When Ba2InBiSb (P2_1/m) is calculated with HSE06, the calculated band gap Eg is 0.0 eV.

When C10H8N8 (P-1) is calculated with HSE06, the calculated band gap Eg is 3.6 eV.

When β-BaHf(PO4)2 is calculated with HSE06, the calculated band gap Eg is 6.3 eV.

When Fe4NiGa2 (R-3m) is calculated with HSE06, the calculated band gap Eg is 0.0 eV.